Simulation summary

DD-PBE0 on HSE06 geometries run on beta-silicon nitride, hydrogen–hydrogen defect pair (H_i–H_i), charge -1, spin 1/2, about Cs symmetry, nucleus: N with 3 Si at 1.71 to 1.75 Å, 1.75 Å from the atom with the most spin, mean of 2 alike, the lower in isotropic coupling's size of 2 such (remark: this charge is never the stable one) finished: a_iso(¹⁴N) = 11.3 MHz, dipolar hyperfine coupling T of ¹⁴N (A∥ = A_iso + 2T) = 1.19 MHz, ¹⁴N nuclear quadrupole coupling constant = -2.35 MHz, site spin magnetisation (Voronoi-cell integration) = 0.039 electrons